Computed values

Compound  Space group  Case  measured  Method  Remark  Result
HfRu3C  Pm-3m, cubic  point defect F(C), substituted fraction x = 1/8  -  GGA-PBEsol  -  DOS within ~0.4 eV of EF 0.558 states/eV per atom
LiCd2GaTe4  I-42m, tetragonal  -  -  r²SCAN  -  electron effective mass m* 0.16 m_0
YAuBi2 (101) surface  P4/nmm, tetragonal  film thickness 8.3 Å  -  GGA-PBEsol  -  mean distance to the closest neighbouring atom 2.977 Å; slab thickness d between the centres of the outermost atoms 7.541 Å; shortest interatomic distance d_min 2.827 Å
Ga4BAs3Sb2  R3m  (11-20) surface, 8.0 Å film  -  HSE  doubtful: it includes the strain energy of another functional's geometry  E_surf 0.6 J m-2
Y3PdZn3Si2 (10-10) surface  P-62m, hexagonal  film thickness 11.7 Å  -  HSE  -  DOS within ~0.2 eV of EF 0.345 states/eV per atom
hexagonal InGaO3  -  -  InGaO3 (β-Ga2O3 type, C2/m): band gap 3.3 eV (approximate)  r²SCAN0  -  calculated largest Eg near the Fermi energy 4.374 eV; calculated E_LUMO − E_HOMO 4.374 eV
Ir4Pt5  I4/mmm  (110) surface, 11.7 Å film  -  HSE12s  -  calculated Eg 0.0 eV
Ca2VO3  C2/m, monoclinic  -  -  DSH  -  calculated largest Eg near the Fermi energy 3.973 eV; calculated E_LUMO − E_HOMO 3.973 eV; maximum atom-resolved spin moment 2.462 μB
Y3AuZn2  P-3m1  (11-20) surface, 7.5 Å film  -  PET-OMat-S (machine-learned potential)  -  E_surf 0.9 J m-2
α-lithium iodate (10-10) surface  -  film thickness 14.0 Å  -  vdW-DF-C09  doubtful: it includes the strain energy of another functional's geometry  E_surf 0.9 J m-2
Ag6Al  R-3, rhombohedral  -  -  MACE-MPA-0 (machine-learned potential)  -  Voigt–Reuss–Hill shear modulus 21.21 GPa; E_VRH 58.56 GPa; elastic stiffness coefficient c11 121.2 GPa; elastic stiffness coefficient c12 66.44 GPa; elastic stiffness coefficient c13 56.31 GPa; elastic stiffness coefficient c33 136.1 GPa
KZnP (11-20) surface  P63/mmc, hexagonal  film thickness 4.0 Å  -  GAM  -  valence band maximum below the vacuum level 2.7 eV
Ba4Mg5La  P4/mmm  (110) surface, 5.9 Å film  -  GGA-PBEsol  -  calculated Eg 0.0 eV
TiNbMoAl5  P4/mmm  -  -  DFT-LDA  -  DOS within ~0.4 eV of EF 0.633 states/eV per atom
PrCo2Si2  I4/mmm, tetragonal  -  -  r²SCAN  doubtful: it includes the strain energy of another functional's geometry  formation energy -0.7 eV atom⁻¹
Ti3AgS6  P-31c  P substituting for S, 1 in 24  -  PET-OMat-S (machine-learned potential)  -  ΔE_sub 1.4 eV
MoRu4Al3  I4/mmm, tetragonal  point defect Ru(Mo)^0, 32-atom supercell  -  GGA-PBEsol  -  DOS within ~0.4 eV of EF 0.592 states/eV per atom
Mo5RuIrAl  Pmm2, orthorhombic  point defect Ru(Ir)^0, 32-atom supercell, elemental reference states  -  MACE-MPA-0 (machine-learned potential)  -  ΔEf 0.5 eV
Pt8Ge (100) surface  I4/mmm, tetragonal  film thickness 4.1 Å  -  r²SCAN  -  mean distance to the closest neighbouring atom 2.635 Å; slab thickness d between the centres of the outermost atoms 2.600 Å; shortest interatomic distance d_min 2.575 Å
SrHgAs2O7  P-1, triclinic  point defect S(O) (site 3 of 7), 7.14% S-doped  -  HSE  -  calculated largest Eg near the Fermi energy 2.725 eV; calculated E_LUMO − E_HOMO 2.725 eV
SrB2PtO6  R-3, rhombohedral  point defect Ge(B), 25% Ge-doped  -  r²SCAN+D3(BJ)  -  net spin magnetic moment per cell 1 μB; maximum atom-resolved spin moment 0.166 μB
V5Mo3  P4/mmm  Hf substituting for Mo (site 2 of 2), 1 in 12  -  r²SCAN  -  unit-cell parameter a 3.055 Å; unit-cell parameter c 12.18 Å; mean distance between the dopant and its 8 nearest neighbours 2.719 Å; relative variation of the volume per atom 1.286 %
Pu3Ga (111) surface  Pm-3m, cubic  film thickness 7.7 Å  -  DFT-LDA  not the ground state  DOS within ~0.2 eV of EF 3.863 states/eV per atom; near-EF spin polarization 69.32 %
SiSSe  P-1, triclinic  point defect Cl(S), substituted fraction x = 1/12  -  r²SCAN+rVV10  doubtful: it includes the strain energy of another functional's geometry  ΔE_sub 0.9 eV
ordered Ta0.125Nb0.875As0.25P0.75  Cm, monoclinic  -  -  rev-vdW-DF2  -  DOS within ~0.4 eV of EF 0.266 states/eV per atom
rhombohedral tetracesium lead hexabromide  -  point defect In(Pb), substituted fraction x = 1/4  -  GGA-PBEsol  -  ΔE_sub 0.9 eV
tin sesquiselenide (001) surface  Pnma, orthorhombic  film thickness 21.4 Å  -  r²SCAN  -  E_surf 0.1 J m-2
PbCo2F6  P-31m, trigonal  point defect Pb(i)^0, 27-atom supercell  -  r²SCAN  -  net spin magnetic moment per cell 18 μB; maximum atom-resolved spin moment 2.675 μB
Ca2CdSb2  Cmc21, orthorhombic  -  -  PBEsol+D3(BJ)  doubtful: it includes the strain energy of another functional's geometry  formation energy -0.8 eV atom⁻¹
Sc2Pd2Ge  C2/c  Au substituting for Pd, 1 in 12  -  SevenNet-0 (machine-learned potential)  -  ΔE_sub 0.4 eV
LaHfRh2  P4/mmm, tetragonal  -  -  PET-MAD-S 1.6 (machine-learned potential)  -  formation energy -0.9 eV atom⁻¹
Y8AuGe5  I-4, tetragonal  point defect Ga(Ge) (site 1 of 2), substituted fraction x = 1/10  -  OFR2  doubtful: it includes the strain energy of another functional's geometry  ΔE_sub 1.1 eV